PBE0-D3(BJ) run on gaseous MnI(CO)5 finished: dipole moment = 2.76 D, highest occupied molecular orbital (HOMO) energy = -6.99 eV, calculated HOMO/LUMO gap, ΔEH-L = 4.75 eV, zero point energy = 117.5 kJ mol⁻¹, S° at T = 298 K = 476 J/(mol K), harmonic wavenumber of the strongest infrared band = 2151 1/cm
ωB97X-D3(BJ) run on gaseous Si(NH2)3(CH2CH3) finished: dipole moment = 0.83 D
ωB97X-D3(BJ) run on gaseous SiHI2NHNH2 finished: dipole moment = 0.93 D
PBE0-D3(BJ) run on gaseous GaHF2 finished: dipole moment = 2.66 D, highest occupied molecular orbital (HOMO) energy = -10.45 eV, calculated HOMO/LUMO gap, ΔEH-L = 9.02 eV, zero point energy = 28.6 kJ mol⁻¹, S° at T = 298 K = 278 J/(mol K), harmonic wavenumber of the strongest infrared band = 567 1/cm